Calculated properties

When the transition state for diffusion of S into the Al-terminated γ-TiAl(110) surface (indices of the four-atom cell, 1.5 S atoms/nm², between its most stable site up to 2.15 Å deep and that 2.15 to 5 Å deep) is calculated with rev-vdW-DF2, the frequency ν of the softer of the two S vibrations perpendicular to the diffusion path, host held fixed is 230 cm^-1 and the S local vibrational mode (LVM) frequency, higher of two normal to the migration path, host frozen is 519 cm^-1. When a single S atom inserted into amorphous MoN (in one cell, at the highest saddle of the easiest endless path, with nearby atoms N 1.64, Mo 2.30, Mo 2.42, Mo 2.44, Mo 2.71, Mo 2.72 Å away) is calculated with r2SCAN meta-GGA (remark: a learned potential made the glass; no mode is imaginary here, as the unstable one also moves the host), the vibrational frequency ν_min of S (lowest of 3 modes, fixed host) is 202 cm^-1, the ν2 of S (fixed host, ν1 ≤ ν2 ≤ ν3) is 420 cm^-1 and the ν_max of the three S modes (host fixed) is 513 cm^-1. We ran rev-vdW-DF2 on the transition state for diffusion of S into the N-terminated ε-TaN(10-11) surface (1.2 S·nm⁻², surface ⇄ 2.15–4.3 Å subsurface, most stable sites) (remark: rough, as the saddle is mainly a motion of other atoms; the saddle leads to a state with a displaced host atom) and found that its frequency ν of the softer of the two S vibrations perpendicular to the diffusion path, host held fixed is 437 cm^-1 and its S local vibrational mode (LVM) frequency, higher of two normal to the migration path, host frozen is 527 cm^-1.